Computed values

Q: What does DFT-r2SCAN give for Cu at the coincidence interface of Ru(0001) with TiN(001) (substituting on the most compressed Ru site, one solute atom per 1.01 nm², matched at 16:11 surface cells, rotated by 4.3°, TiN strained by 3.1% and -0.2%) (remark: not checked against measurements; an idealized interface, with no sites tried inside the TiN)?
A: The segregation energy relative to a substitutional site in bulk Ru (negative = favorable segregation) is -0.45 eV.

Q: What does DFT-PBEsol give for Al at the [1-210](10-13) STGB in hcp Ru (tilt axis [1-210], boundary plane (10-13)) (one solute per 0.67 nm² of boundary area) (remark: the same calculation in r2SCAN missed its lab check)?
A: The segregation energy at the most stable site, relative to a substitutional site in bulk Ru (negative = favorable segregation) is -0.55 eV.

Task: estimate the RPBE result for Si at the coincidence interface of Ru(0001) with Si-terminated 3C-SiC(111) (one solute atom per 0.76 nm², matched at 4:3 surface cells, rotated by 30°, SiC strained by 1.4% and 1.4%) (remark: not checked against measurements; an idealized interface, with no sites tried inside the SiC).
Answer: segregation energy at the most stable site, relative to a substitutional site in bulk Ru (negative = favorable segregation) -0.50 eV